Crystal  Symmetry  System  Method  Result  experiment
RuAsP  No. 31  -  r2SCAN+rVV10  static dielectric constant κ 30.0  -
BiScO4  Cmmm  -  r2SCAN  total magnetic moment per atom 0.00 Bohr magnetons per atom  -
sodium orthoniobate  No. 31  -  r2SCAN  piezoelectric d coefficient for hydrostatic loading 15.7 pC/N; algebraically smallest principal piezoelectric strain constant under a polar-axis field -18.2 pC/N; highest piezoelectric charge constant in shear 54.2 pC/N; max. thickness-shear k² 36.7 %  -
alpha-potassium ditelluride  -  -  r2SCAN+rVV10  static dielectric constant κ 6.2  -
TlSnTe2  No. 166  -  r2SCAN+rVV10  total magnetic moment per atom 0.00 Bohr magnetons per atom  -
Fe3V3AsTe3  No. 160  -  r2SCAN  mass density 6.66 g/cm^3; decomposition energy ΔEd (compound minus competing phases) 270 meV atom⁻¹; cohesive energy of the solid 3.92 eV per atom; DOS at EF 0.39 per eV per atom  -
KPtSi  No. 62  -  r2SCAN+rVV10  mean atomic volume 27.6 Å3/atom  -
TiAl2Si  I4/mmm  -  r2SCAN  mass density 3.64 g/cm^3; cohesive energy of the solid 4.46 eV per atom; DOS at EF 0.398 per eV per atom  -
Sr4ON2  No. 12  -  r2SCAN+rVV10  mean atomic volume 21.6 Å3/atom  -
ScFeCoSn  No. 216  -  r2SCAN  mass density 7.51 g/cm^3; decomposition energy ΔEd (compound minus competing phases) 290 meV atom⁻¹; cohesive energy of the solid 4.34 eV per atom; DOS at EF 0.83 per eV per atom  -
GdF3  Fm-3m  -  r2SCAN  E_f -4.17 eV per atom  GdF3 (Pnma): formation enthalpy = -1691 kJ/mol (298 K)
YCuTe2  No. 156  -  r2SCAN  maximum thickness-mode coupling k_t² for longitudinal bulk acoustic waves 0.7 %; d33,max 4.1 pC/N; maximum longitudinal piezoelectric stress coefficient 0.30 C/m2; largest transverse piezoelectric stress coefficient e31,f of a film clamped in plane 0.15 C/m2; maximum longitudinal piezoelectric voltage coefficient 29.3 mV m/N; max. harvester FoM e31,f²/ε 0.1 GPa  -
BaTlSn4  No. 191  -  phonons alone in r2SCAN, at 300 K  electron mean free path λ at 300 K (r2SCAN) 4.7 nm  -
CaMgCd4  F-43m  wavelength: 300, thickness: 10  PBEsol, from the optical spectrum  Drude plasma frequency 5.87 eV  -
Mg2Rh3Al2  No. 139  -  r2SCAN  mass density 6.62 g/cm^3; decomposition energy ΔEd (compound minus competing phases) 4 meV atom⁻¹; cohesive energy of the solid 4.72 eV per atom; DOS at EF 0.13 per eV per atom  -
I-copper tungsten selenide  -  -  r2SCAN+D4  mean atomic volume 23.7 Å3/atom  -
CdThSe3  No. 63  -  r2SCAN+rVV10  theoretical band gap 1.36 eV  -
KLiCdTe2  No. 156  -  G0W0 from r2SCAN (with r2SCAN's spin-orbit coupling added)  theoretical spin-orbit-corrected G0W0 minimum direct gap 2.17 eV; theoretical difference between the direct and fundamental band gaps (G0W0+SOC) 0.00 eV  -
SrAsH  No. 160  -  r2SCAN  mass density 4.05 g/cm^3; decomposition energy ΔEd (compound minus competing phases) -14 meV atom⁻¹; cohesive energy of the solid 3.21 eV per atom  -
Sc2Al3C3N  P63/mmc  -  r2SCAN  mean atomic volume 11.5 Å3/atom  -
RbInO2  No. 166  -  HSE06  electronic dielectric constant 3.60; lowest zone-centre optical mode frequency 77 1/cm; top of the phonon spectrum at Γ with the LO–TO correction applied 513 1/cm  -
KI5O13  No. 5  -  r2SCAN+rVV10  theoretical band gap 3.13 eV  -
thiospinel CuIr2S4  -  -  r2SCAN  transparency bandwidth above the lowest plasmon energy 0.00 eV; hyperbolic bandwidth 0.00 eV; CIELAB chroma 2; color coordinate L* 66; CIELAB red–green component -2; b* color value (+ yellow, − blue) -1  -
DyYO2Te  No. 14  temperature: 300  Boltzmann equation in r2SCAN  average lattice thermal conductivity at 300 K from the Boltzmann transport equation with r2SCAN 4.49 W/m·K; lattice thermal conductivity along the least conductive direction at 300 K (r2SCAN) 1.29 W/m·K; lattice thermal conductivity anisotropy κ_max/κ_min at 300 K (r2SCAN) 5.3; mean relative phonon linewidth at 300 K (r2SCAN) 1.5 %; off-diagonal share of the lattice thermal conductivity at 300 K from r2SCAN Boltzmann transport 7 %  -